Calculated properties

## ScSbNi2O6 (R3), Zn(Ni) (site 2 of 2), site fraction 1/8
PBEsol results
substitutional energy: -1.39 eV

## MgO2 (Pa-3), Ag(Mg), site fraction 1/16
AM05 results
remark: doubtful: it includes the strain energy of another functional's geometry
substitutional energy: 6.32 eV

## Y2InAlN4 (Pm), Si(Al), site fraction 1/4
r2SCAN results
remark: doubtful
substitutional energy: 1.13 eV

## Hf2Au2In (P4_2/mnm), Sn(In), site fraction 1/8
PBEsol results
substitutional energy: 0.15 eV

## Cd2GeSiP4 (I-4), Sn(P), site fraction 1/20
PET-OMat-S (machine-learned potential) results
substitutional energy: 1.49 eV

## Cu3AsSe4 (I-42m), Ir substituting for Cu (site 2 of 2), 1 in 12
BLYP results
remark: doubtful: it includes the strain energy of another functional's geometry
substitutional energy: 0.76 eV

## CaY3 (P63/mmc), Hf substituting for Ca, 1 in 6
vdW-DF2 results
remark: doubtful: it includes the strain energy of another functional's geometry
substitutional energy: 0.03 eV

## TiMn2Ge (Fm-3m), Ta(Ti), site fraction 1/8
GAM results
remark: doubtful: it includes the strain energy of another functional's geometry
substitutional energy: 0.65 eV

## Ti2NbMo3N6 (R3), C(N) (site 1 of 2), site fraction 1/24
r2SCAN+SOC results
remark: doubtful: it includes the strain energy of another functional's geometry
substitutional energy: 1.39 eV

## Ni2In3 (P-3m1), Sb(Ni), site fraction 1/12
HSE06 results
remark: doubtful
substitutional energy: 2.16 eV

## MgGa2Te4 (I-4), Bi(Mg), site fraction 1/5
TM results
remark: doubtful: it includes the strain energy of another functional's geometry
substitutional energy: 2.79 eV

## YRu2Ga2B (P4/mmm), Pt substituting for Ru, 1 in 8
HSE06 results
substitutional energy: -0.13 eV

## Hf4BN2 (Cmcm), P(N), site fraction 1/12
HSE06 results
substitutional energy: 2.41 eV

## VIr3 (Pm-3m), Ag substituting for V, 1 in 8
r2SCAN+SOC results
substitutional energy: 3.44 eV

## Ga5AlN2As4 (Cm), S(N) (site 1 of 2), site fraction 1/6
HSE06 results
remark: doubtful: it includes the strain energy of another functional's geometry
substitutional energy: -1.07 eV

## In2Al5P3As4 (R3m), S substituting for As (site 3 of 4), 1 in 12
SOGGA11 results
remark: doubtful: it includes the strain energy of another functional's geometry
substitutional energy: 0.44 eV

## Ta2Si (I4/mcm), Cd(Ta), site fraction 1/16
HSE06 results
substitutional energy: 2.66 eV

## TiTaAlC (P-6m2), S(C), site fraction 1/8
r2SCAN+SOC results
remark: doubtful: it includes the strain energy of another functional's geometry
substitutional energy: 1.33 eV

## Y2PdAg (Fm-3m), Au(Ag), site fraction 1/8
r2SCAN results
substitutional energy: -1.22 eV

## Pb6SSe2Te3 (P3m1), P(Se) (site 2 of 2), site fraction 1/8
HSE06 results
remark: doubtful: it includes the strain energy of another functional's geometry
substitutional energy: 2.10 eV

## Ag2ZnSiS4 (Pc), Sb(S) (site 2 of 4), site fraction 1/16
r2SCAN results
substitutional energy: 2.48 eV

## La2MnIr3Si4 (C222), As(Si) (site 3 of 3), site fraction 1/12
MACE-MPA-0 (machine-learned potential) results
substitutional energy: -0.04 eV

## Ba4Ir2O9 (P-3m1), Se substituting for O (6-fold site), 1 in 18
r2SCAN results
remark: doubtful
substitutional energy: 3.24 eV

## PtCu2Al (I-4m2), Ge(Al), site fraction 1/8
PET-OMat-S (machine-learned potential) results
substitutional energy: 1.21 eV